Simulation summary

According to r2SCAN+rVV10, a free-standing (111) film of 6 cation layers cut from polar orthorhombic (Pca21) Hf0.5Zr0.5O2 (polar axis c, Hf and Zr in alternate planes, 1×2 cell, with 2 × (OH⁻ added on the positive face and H⁺ added on the negative face), doped with 2 Y for Hf and 1 O vacancy per 91 Å² cell, dopants in the outermost cation layer at the polarization's negative face) (remark: this method missed its lab check; includes a lasting rearrangement of the host) has an yttrium segregation energy with respect to the slab center (negative values favor segregation) of -1.438 eV per Y.
At the DFT (r2SCAN) level, an O atom (bonded to 4 In; 2.61 Å from the defect) at two interstitial H from a split H2 (charge 0; as one H on metal and a hydroxyl; the metals nearest to either H are In at 1.9 Å, In at 2.4 Å, Ga at 2.4 Å, In at 2.5 Å and In at 2.9 Å) in amorphous In-Ga-O with In:Ga = 3:1 (remark: not checked against measurements; a learned potential made the glass; with the core hole its sign may differ) shows an O 1s binding energy shift in the initial-state approximation, relative to the O mean in the pristine film of -0.17 eV and an O 1s binding energy shift in the initial-state approximation, relative to the same atom without the defect of -0.08 eV.
At the optB88-vdW//rev-vdW-DF2 level, the dissociation of adsorbed CH₃CH(CH₃)OH into adsorbed CH₃CH(CH₂)OH and H on Mo(110) with 1.7 preadsorbed ethylbenzene molecules per nm² (1.75 nm² cell, PhEt: ethylbenzene) (remark: the same calculation in rev-vdW-DF2 missed its lab check on clean surfaces' barriers; the search may have missed a lower arrangement of the layer) shows a barrier height from the adsorbed reactant to the transition state of 0.85 eV.
At the HSE06 ΔSCF on r2SCAN geometries level, an In atom (with a share of the trapped electrons; neighbours O at 2.11, 2.12, 2.18 and 2.28 Å; nearest metal Zn at 3.07 Å; 2.79 Å from the defect) at interstitial H (charge -1; as a hydroxyl; nearest metals Zn at 2.4 Å, Zn at 2.7 Å, Zn at 2.7 Å, In at 2.8 Å and In at 2.9 Å) in amorphous In-Zn oxide (In:Zn = 2:1) (remark: not checked against measurements; a learned potential made the glass; it may ionize in a larger cell; metals trap two of the electrons, and in HSE06 such forms are almost never as stable as charge +1; includes a lasting rearrangement of the glass; without the cell's charged background, about 0.2 eV higher per unit of positive charge) shows an In 3d binding energy relative to the average for indium in the defect-free film of -0.35 eV.
At the DFT (r2SCAN) level, an In atom (bonded to 6 O at 2.13 to 2.34 Å) in amorphous multicomponent oxide with In, Ga and Zn cations in a mole ratio of 3:2:1 (defect-free, quenched sample 7) (remark: such values missed their lab check, which had only other elements; a learned potential made the glass; the sign means little, as η is near 1) shows a ¹¹⁵In NQCC (C_Q) of -82 MHz and an asymmetry parameter of the nuclear quadrupole interaction of 0.94.
At the hybrid DFT (HSE06) level, a substitutional Ag impurity at the Ga site in CuAu-type In₀.₅Ga₀.₅As (net spin 0 μB at charge 0 and 1 μB at charge -1) (remark: the spin is unsure; such values missed their lab check) shows a lattice relaxation energy in charge state 0, starting from the relaxed structure of charge state -1 of 0.05 eV, a HR factor, q = 0, starting at the q = -1 geometry of 3.4, an effective harmonic phonon energy of the q = 0 potential energy curve in the 0/-1 configuration coordinate diagram of 11 meV, a lattice relaxation energy in charge state -1, starting from the relaxed structure of charge state 0 of 0.05 eV, a HR factor, q = -1, starting at the q = 0 geometry of 3.6 and an effective harmonic phonon energy of the q = -1 potential energy curve in the 0/-1 configuration coordinate diagram of 12 meV.
At the DFT (r2SCAN) level, a-Ga-Zn-O (Ga:Zn = 2:1) containing an O_i defect (at a site where it rests at charge 0 as a peroxide ion, with O bonded to Ga at 1.96 Å, Zn at 2.02 Å, and O bonded to Zn at 1.98 Å, Ga at 1.98 Å) (remark: a learned potential made the glass; not checked against measurements, and a related check on crystals missed; one site in one model; includes a lasting rearrangement of the glass) shows a transition level (0/2-) above E_v of 0.45 eV.
At the r2SCAN on HSE06 geometries level, a substitutional Li impurity at the Ga site complexed with a substitutional Al impurity at the Ga site in beta-gallium oxide (charge +1, spin 3/2, on the Ga site with 4 O at a mean 1.84 Å and the Ga site with 6 O at a mean 2.00 Å, about C1 symmetry, nucleus: Al with 6 O at 1.87 to 2.02 Å, part of the defect, 1.94 Å from the atom with the most spin) (remark: the ground state is unsure; the sign means little, as η is near 1) shows a ²⁷Al quadrupolar coupling constant of 3.01 MHz.
At the rev-vdW-DF2 level, Mo substituting for one Ru atom in the top layer of the Al/Ru-terminated RuAl(110) surface (remark: this method missed its lab check on pure metals) shows a substitution energy of Mo for Ru relative to bulk Mo and bulk Ru of 0.63 eV and an E_segr from a like site at 4.2 Å depth to this site (negative if exothermic) of -0.46 eV.
According to CCSD(T)//ωB97X-D3(BJ), the gas-phase dissociative ionization e⁻ + CoCp(C2H4) → Co(C2H4)⁺ + Cp + 2 e⁻ (remark: not checked against measurements; spin-contaminated) has a thermochemical onset at 0 K of 10.52 eV.
According to DFT (r2SCAN), an O atom (bonded to 1 In and 2 Ga; 3.10 Å from the defect) at interstitial H (charge -1; as a hydroxyl; nearest metals Ga at 2.2 Å, Ga at 2.4 Å, In at 2.7 Å, In at 3.0 Å and Ga at 3.2 Å) in amorphous In-Ga-O with In:Ga = 1:5 (remark: such values missed their lab check; a learned potential made the glass; metals trap two of the electrons, and in HSE06 such forms are almost never as stable as charge +1; includes a lasting rearrangement of the glass) has a C_Q (e²qQ/h) of ¹⁷O of 5.90 MHz and an asymmetry parameter of the nuclear quadrupole interaction of 0.14.
According to DFT (r2SCAN), an O atom (bonded to 4 Zn; 3.74 Å from the defect) at an O vacancy (charge +2; the missing O was bonded to 4 Zn; nearest metals Zn at 1.6 Å, Zn at 1.9 Å, Zn at 2.2 Å, Zn at 2.5 Å and Zn at 3.1 Å) in amorphous Ga-Zn oxide (Ga:Zn = 1:5) (remark: such values missed their lab check; a learned potential made the glass; includes a lasting rearrangement of the glass; the sign means little, as η is near 1) has a C_Q (e²qQ/h) of ¹⁷O of -1.42 MHz and an asymmetry parameter of the nuclear quadrupole interaction of 0.98.
According to DFT (r2SCAN), Y on Al's site in Mo3Al [Pm-3n] (remark: not checked against measurements) has a dissolution energy of Y with elemental bulk Y and Al as reference states of 3.94 eV.
At the r2SCAN+rVV10 on r2SCAN geometries level, one impact of a neutral 25 eV Ar atom on pristine ruthenium (0001) surface (incident along the normal, on a line that passes 0.77 Å from Ru at the top and 1.30 Å from Ru 2.0 Å below the top, slab at 0 K, at the moment of the greatest force on the projectile) (remark: not checked against measurements; one trajectory, not a mean) shows a system potential energy measured from that of the unperturbed target and the free projectile of 15.39 eV.
According to HSE06-D3(BJ)//r2SCAN+rVV10, the reaction PH2C(CH3)3(g) → PHC(CH3)3* + H* (dissociative adsorption) at neighbouring atoms of two dimers in one row (bare Ge and bare Ge) on clean Ge(001)-(2×1) surface (2.56 nm² cell) (remark: not checked against measurements) has a precursor-state adsorption energy before reaction (negative = bound) of -1.69 eV and a reaction energy relative to the separated reactants of -1.53 eV.
At the r2SCAN+rVV10 level, the reaction As-As + HCl → As-Cl + H-As of one molecule with one As-As bond in amorphous As2Se3 (at one 2.55 Å bond picked for a low transition state, with the attacked As bonded to 2 Se and 1 As, and the leaving As to 1 Se and 2 As at angles of 85° and 101° to the bond, at the transition state) (remark: a learned potential made the glass; the highest of 2 saddles; a higher saddle may lie on the way) shows a net atomic charge on the attacked As (Bader) of 0.67 e, a Bader effective charge of the departing As atom of 0.46 e, a Bader charge on the Cl atom of the molecule of -0.53 e and a transferred-H Bader charge of -0.19 e.
According to PBEsol on r2SCAN geometries, Sn on Pd's site in Pd2Si [P-62m] (the lowest of the inequivalent sites, rich limits set by the pure elements or spontaneous vacancies, ignoring other compounds) (remark: not checked against measurements) has a heat of solution of bulk tin at the Pd-rich limit of 1.57 eV and a heat of solution of bulk tin at the Si-rich limit of 0.42 eV.
At the HSE06 at r2SCAN's lattice level, Li on Zn's site in wurtzite ZnO [P63mc] (charge -1, C3v symmetry, local vibrational mode: the highest of 2, 2-fold degenerate, in a phonon gap) (remark: its lab check passed, but had no case like this) shows a harmonic frequency ω of 358 1/cm.
At the HSE06-D3//r2SCAN+rVV10 level, pyridine adsorbed on fluorinated α-Al2O3(1-102), with 8.2 terminal F and 8.2 bridging F per nm² (coverage 0.82 per nm², intact) (remark: not checked against measurements; the surface is metastable, as it has a lower form; a bond of the surface opens) shows an adsorption energy, defined as E(adsorbate/surface) − E(surface) − E(free adsorbate) of -2.53 eV.
According to RPBE, B transport along the coincidence interface of Cu(111) with β-Si₃N₄(0001) (matched at 9:1 surface cells, rotated by 0°, Si3N4 strained by -0.3% and -0.3%) (remark: the same calculation in r2SCAN missed its lab check; an idealized interface) has an excess energy of B on a substitutional site over the most favorable B configuration there of 0.26 eV and an interstitial boron energy relative to the most stable boron state there of 0.00 eV.
At the TASK level, C interstitial near the interface of SiO₂ on the (0001) and (000-1) faces of 4H-SiC, model 3 (4.8 Å into the amorphous SiO2 from interface 1, the Si face, (0001), of 4H-SiC against SiO2, bonded to 1 O + 1 Si at charge +2, bonded to 1 O + 2 Si at charge -2) (remark: one site in one model; includes a wider rearrangement of the stack; the defect moves or rebonds away from this site; its depth differs with its charge; the same calculation in HSE06 missed its lab check) shows a U_eff (q = +1) of -1.18 eV and a U_eff (q = 0) of 4.70 eV.
According to ωB97X-D3(BJ), the reactant complex of the gas-phase ligand exchange Sc(Me-amd)Cp2 + AlCl3 → Sc(Me-amd)CpCl + AlCpCl2 (singlet; Me-amd: N,N'-dimethylacetamidinate) has a Sc–C distance (bond broken in the reaction) of 2.46 Å, a Mayer bond order of the Sc–C bond broken in the reaction of 1.98, an Al–Cl distance (bond broken in the reaction) of 2.20 Å, a Mayer bond order of the Al–Cl bond broken in the reaction of 0.77, a Sc–Cl distance (bond formed in the reaction) of 2.61 Å and a Mayer bond order for the scandium–chlorine bond established in the course of the reaction of 0.53.
According to r2SCAN+rVV10//rev-vdW-DF2, CF₂O on Rh(100) (remark: the same calculation in rev-vdW-DF2 missed its lab check; some starts fell apart, so it may be short-lived) has an energy of adsorption (negative = exothermic) of -1.10 eV and a ΔE_form (ref. H₂O(g), CH₄(g), HF(g), H₂(g)) of 1.90 eV.
At the rev-vdW-DF2 level, the reaction CH3CH2CCHCCHCH* → CHCHCCHC* + C2H5* on Co/Si-terminated CoSi2(110) (remark: this method missed its lab check) shows a barrier height from the adsorbed reactant to the transition state of 1.43 eV.